DFT results

- zinc silicate [Cmc21]: PBEsol ε∞ (isotropic average) 4.398, isotropically averaged refractive index n(λ → ∞) 2.097 [observed: Zn2SiO4 (willemite, R-3): refractive index = 1.691 (at 589 nm)]
- ordered Cd0.5Hg0.5S0.5Te0.5 [R3m]: MACE-MPA-0 (machine-learned potential) volume per atom 32 Å³ per atom
- ordered Mg0.5Cd0.5S0.5Te0.5 [P3m1]: vdW-DF-C09 volume per atom 29 Å³ per atom
- ordered Sn0.5Si1.5GeN4 [Pm]: HSEsol+SOC (remark: doubtful) mh* (harmonic average over directions) 1.287 m₀
- AuHfIn [F-43m], -1% biaxial strain in the (001) plane: PBE0 calculated smallest direct gap 1.752 eV
- CdMn3N [Pm-3m]: r²SCAN (remark: not the ground state) magnetic moment per atom 2.1 Bohr magnetons per atom
- V2Pt3Ir3 [P-6m2]: PBEsol formation enthalpy -0.4 eV per atom
- Cu2HgSSeSiTe2 [Cm], +2.4% shear strain between [001] and [010]: HSE06 calculated smallest direct gap 1.130 eV, total energy per atom referenced to zero strain 1.219 meV atom⁻¹, shear stress 0.658 GPa